Within the study of adsorption in BEEF-vdW (on RPBE's structures), a Cr23C6-type Co₂₃B₆(111) slab is found to have a standard deviation of the oxygen adsorption energy over the BEEF-vdW ensemble of 0.20 eV.
Within the study of adsorption in BEEF-vdW (on RPBE's structures), the (001) surface of NbPd6In [P4/mmm] is found to have a standard deviation of the oxygen adsorption energy over the BEEF-vdW ensemble of 0.22 eV.
The (100) surface plane of padmaite (BiPdSe) was studied in the study of adsorption in BEEF-vdW (on RPBE's structures), where its standard deviation of the oxygen adsorption energy over the BEEF-vdW ensemble equals 0.21 eV, its BEEF-vdW ensemble standard deviation of the CO adsorption energy equals 0.12 eV and its BEEF-vdW error estimate for the adsorption energy of O relative to that of CO equals 0.19 eV.
Within the study of adsorption in BEEF-vdW (on RPBE's structures), the (11-21) surface of Sc2NbB6 [P6/mmm] is found to have a standard deviation of the oxygen adsorption energy over the BEEF-vdW ensemble of 0.28 eV.